Computed values

Crystal, Symmetry, Case, Method, Result
Cd3Zn5O8, "Pm, no. 6", -, DFT (r2SCAN), mean separation ⟨d⟩ between cadmium and its 4 closest neighbors 2.173 Å
NaAcTe2(11-20) surface, "R-3m, no. 166", 9.4 Å thick layer, r2SCAN-L, electron affinity (EA) 2.55 eV
Y2Au2Bi, "P4/mbm, no. 127", -, DFT (r2SCAN), electronic DOS in a window of about ±0.2 eV centered on the Fermi energy 0.494 states/eV per atom
ζ-Ti4N3(11-20) surface, -, 4.5 Å thick layer, hybrid DFT (HSE06), theoretical energy band gap 0.00 eV